BeS (space group R3m) by HISS -> HISS-predicted energy gap 5.23 eV, calculated difference between the lowest direct and fundamental band gaps (E_dir − E_g) in HISS 1.23 eV; vs experimental value: BeS (F-43m): band gap 5.5 eV
CdIn2GeP4 (space group I-42m) by HISS -> HISS-predicted energy gap 1.97 eV, calculated difference between the lowest direct and fundamental band gaps (E_dir − E_g) in HISS 0.00 eV
SiC (space group Pbam) by HISS -> HISS-predicted energy gap 3.83 eV, calculated difference between the lowest direct and fundamental band gaps (E_dir − E_g) in HISS 0.46 eV; vs experimental value: SiC (6H, P63mc): band gap 2.9 eV (300 K, indirect)
B2C3N6 (space group R-3c) by HISS -> HISS-predicted energy gap 4.07 eV, calculated difference between the lowest direct and fundamental band gaps (E_dir − E_g) in HISS 0.07 eV
Ba2HfTiO6 (space group Fm-3m) by HISS -> HISS-predicted energy gap 4.74 eV, calculated difference between the lowest direct and fundamental band gaps (E_dir − E_g) in HISS 0.00 eV; vs experimental value: BaHf0.5Ti0.5O3 (alloy, amorphous): optical gap 4.6 eV (film, spectroscopic ellipsometry)
BN (space group R3m) by HISS -> HISS-predicted energy gap 8.01 eV, calculated difference between the lowest direct and fundamental band gaps (E_dir − E_g) in HISS 2.38 eV; vs experimental value: BN (h-BN, P63/mmc): band gap 5.97 eV (approximate)
Tl2GeO3 (space group Cmc21) by HISS -> HISS-predicted energy gap 3.71 eV, calculated difference between the lowest direct and fundamental band gaps (E_dir − E_g) in HISS 0.29 eV